Calculated properties

an O vacancy near the interface of monoclinic HfO2(001) on amorphous SiO2, 0.8 Å into the monoclinic HfO2 from interface 2, at a site bonded to 2 Hf | HSE06 (remark: one site in one model; a lower state of another sort isn't counted; this method missed its lab check) | Fermi level above the monoclinic HfO2 VBM at which charge states +2 and +1 have equal formation energy: 3.65 eV | E_C(m-HfO2) − E(+2/+1): 2.03 eV | (+2/+1) charge transition level above the a-SiO2 VBM: 4.26 eV | energy from the +2/+1 transition level up to the amorphous SiO2 CBM: 3.21 eV
the gas-phase ion-pair formation e⁻ + SiMe3(NEtMe) → SiMe3⁻ + NEtMe⁺ (rearranged) + e⁻ | CCSD(T)//ωB97X-D3(BJ) (remark: not checked against measurements) | thermodynamic energy threshold E_thr at 0 K: 8.40 eV
amorphous oxide with a metal composition of In:Ga:Zn = 1:4:1, O atom (neighbours Ga at 1.79 Å (which has 4 O), In at 2.09 Å (5 O), In at 2.14 Å (4 O); 2.48 Å from the defect) at interstitial H (charge -1; as H on metal; nearest metals In at 1.9 Å, In at 2.1 Å, Ga at 2.8 Å, In at 3.0 Å and Ga at 3.0 Å) | LAK on r2SCAN geometries (remark: such values missed their lab check; a learned potential made the glass; usually not the lowest form at this charge) | ¹⁷O quadrupolar coupling constant C_Q: 4.86 MHz | electric-field-gradient (EFG) asymmetry η: 0.46
2H-MoS2, Re–Se complex (Re(Mo)–Se(S)), 2H polytype, at the measured lattice, charge -1, atom: Re with 5 S at 2.34 to 2.42 Å, 1 Se at 2.54 Å and 2 Mo at 2.95 to 2.99 Å, part of the defect | PBEsol ΔSCF on r2SCAN geometries (remark: such values missed their lab check, which had only other elements; the frozen core may make Re's shifts too large) | Re 4f BE shift referenced to the rhenium-on-molybdenum defect with charge +1: -1.62 eV
wurtzite BeO (space group P63mc), Zn migration by the vacancy mechanism, path: the lowest for long-range travel within one plane, on Be's site, paired with a vacancy of Be, charge -2 | r2SCAN (remark: a rival form or path lies close; not checked against measurements) | migration volume (positive if pressure raises the barrier): -0.1 Å^3 | ∂E_m/∂ε_biax in the (001) plane, tensile strain positive: -9 meV/% | (∂E_m/∂ε)_min over orientations, uniaxial stress along [100], tension positive: -46 meV/% | maximum strain derivative of the migration barrier over orientations, uniaxial stress along [100] (tensile strain positive): 64 meV/%
a shorted capacitor of polar (Pca21) Hf0.5Zr0.5O2 (001) between RuAl(110) electrodes, 8 cation planes thick, ordered alloy, CsCl-type RuAl strained to fit the film, abrupt single-domain model, polarization counted from cubic fluorite, with 1 O added for each outermost cation at its top interface, polarized away from the top interface, at the interface that the polarization points away from | r2SCAN+rVV10 (remark: not checked against measurements; an electrode reconstructed) | density of atomic contacts across the interface between film-side Hf and electrode-side Al: 3.8 per nm² | minimum d(Hf–Al) across the interface (film Hf, electrode Al): 2.96 Å | avg. contact length, film Hf to electrode Al: 3.19 Å | density of atomic contacts across the interface between film-side Zr and electrode-side Al: 6.3 per nm² | minimum d(Zr–Al) across the interface (film Zr, electrode Al): 3.01 Å | avg. contact length, film Zr to electrode Al: 3.25 Å
CaO in the rock-salt structure with Ba occupying 4 of the 16 Ca sites in the cell, one special quasirandom structure, stress-free geometry, space group P1, pseudocubic a ≤ b ≤ c, mechanically clamped single domain at 0 K | r2SCAN+rVV10 with PBEsol's Born charges and ε∞ (remark: this method missed its lab check) | average static dielectric constant: 23.8 | a-axis static dielectric constant: 25.0 | zero-frequency dielectric constant for E ∥ b: 23.9 | static dielectric constant along c: 22.4
short-circuited TaN(111)/Al0.86B0.14N(0001)/TaN(111) capacitor with a wurtzite film and Ta-terminated electrodes, t = 8 cation layers, cation-ordered alloy (minority species in zigzag chains), TaN (B1) strained to lattice-match the film, monodomain state | r2SCAN+rVV10 (remark: not checked against measurements; an interface reacted) | normal component of the electric field within the film (negative if directed against the polarisation): 0.5 MV/cm